Crystal & Space group & Case & Functional & Remark & Result \\
\hline
AgCu7 & Fm-3m, no. 225 & at a temperature of 300 K & r2SCAN & - & median free path of the heat carriers 6.0 nm; median phonon group velocity (heat-carrying modes) 2.2 km/s; median lifetime of heat-carrying phonons 2.7 ps \\
MgV2O2F6 & P1 & - & r2SCAN+U and HSE06 & - & maximum TSM electromechanical coupling k² 15.2 %; max. e31,f (clamped film) 0.44 C m⁻²; energy harvesting figure of merit in the optimum orientation 3.6 GPa \\
RuPtSrO6 & P312, no. 149 & - & r2SCAN & - & average on-site force constant of Sr 80 N/m; average on-site force constant of Pt 620 N/m; average on-site force constant of Ru 486 N/m; average on-site force constant of O 196 N/m \\
NiO2 & P63mc, no. 186 & - & r2SCAN+U and r2SCAN+U+rVV10 & - & ion-clamped dielectric constant 9.70; ionic dielectric constant ε_ion 2.92; index of refraction 3.12; optical anisotropy Δn 1.493; sub-bandgap reflectance 0.264; high-frequency polarizability α∞ 5.13 Å³ per formula unit \\
ZnCd4S5 & R3m, no. 160 & - & r2SCAN + SOC & - & intrinsic Seebeck coefficient along the a axis at 900 K -620 μV/K; c-axis Seebeck coefficient αc (undoped, T = 900 K) -834 μV/K \\
Mg3BO3F3 & P63/m, no. 176 & at a temperature of 600 K & r2SCAN & - & κ-weighted median phonon group velocity for transport along the most conductive direction 3.0 km/s; median τ of heat-carrying phonons along the κ_max direction 2.3 ps \\
HgP2 & R3m, no. 160 & - & r2SCAN + SOC & The undoped crystal's own electrons and holes change the coefficient by 10 μV/K or more up to 10¹⁸ per cm³ at 600 K and up to 10¹⁹ at 900 K, and the second set's often at heavier doping and lower temperature too. Those values, of which some even have their sign reversed, hang on the gap, and on giving electrons and holes the same relaxation time. r2SCAN usually makes a gap too narrow. HSE06 gives these bands a gap of 0.66 eV & ratio of electrical conductivity to relaxation time at 600 K without doping 0.067 ×10¹⁸ per Ω m s; ratio of electrical conductivity to relaxation time at 900 K without doping 1.0 ×10¹⁸ per Ω m s \\
MgHfF6 & R-3 & holes & r2SCAN + SOC & The holes are so heavy that they may hop rather than move in bands, which the calculation assumes & maximum power factor divided by relaxation time at 300 K 29 ×10¹⁰ W/(m K² s); maximum power factor divided by relaxation time at 600 K 36 ×10¹⁰ W/(m K² s); maximum power factor divided by relaxation time at 900 K 38 ×10¹⁰ W/(m K² s) \\
Ga2Ru & Fddd, no. 70 & p-type transport & r2SCAN + SOC & The undoped crystal's own electrons and holes change the coefficient by 10 μV/K or more up to 10¹⁹ per cm³ at 600 K and up to 10¹⁹ at 900 K, and the second set's often at heavier doping and lower temperature too. Those values hang on the gap, and on giving electrons and holes the same relaxation time. HSE06 gives these bands a gap of 0.59 eV & Seebeck coefficient α for a doping density of 1e+18/cm³ at 600 K 188 μV/K; Seebeck coefficient α for a doping density of 1e+19/cm³ at 600 K 193 μV/K; Seebeck coefficient α for a doping density of 1e+20/cm³ at 600 K 100 μV/K \\
Al4BaAs2O12 & I4/m, no. 87 & at a temperature of 300 K & r2SCAN & - & cubic force at classical thermal amplitudes (% of harmonic) 11; % of heat-carrying phonon scattering from 4ph processes 2; 100 × κC/(κP + κC) 5 \\
CaFe2O4-type Gd2BaO4 & - & - & r2SCAN & - & αV/3 at 1000 K 11.3 ppm/°C \\
CrLaSrO4 & I4mm, no. 107 & - & r2SCAN+U & - & vibrational free energy at 50 K 57 meV/atom; vibrational free energy at 100 K 55 meV/atom; vibrational free energy at 200 K 45 meV/atom; vibrational free energy at 298 K 26 meV/atom; vibrational free energy at 600 K -71 meV/atom; vibrational free energy at 1000 K -255 meV/atom \\